Boltzmann equation in r²SCAN+U run on V2W3O14 [P2/c] finished: relative coherence contribution to the lattice thermal conductivity at 300 K (r2SCAN+U) = 21 %, r2SCAN+U Boltzmann-transport phonon thermal conductivity anisotropy factor (highest/lowest direction) at T = 300 K = 1.67, lowest directional κ_L at 300 K (r2SCAN+U, phonon BTE) = 2.43 W/m-K, mean relative phonon linewidth at 300 K (r2SCAN+U) = 2.9 %, average lattice thermal conductivity at 300 K from the Boltzmann transport equation with r2SCAN+U = 3.46 W/m-K
Boltzmann equation in r²SCAN+U run on monoclinic O6SrW2 [C2/m, monoclinic] finished: relative coherence contribution to the lattice thermal conductivity at 300 K (r2SCAN+U) = 5 %, mean relative phonon linewidth at 300 K (r2SCAN+U) = 2.1 %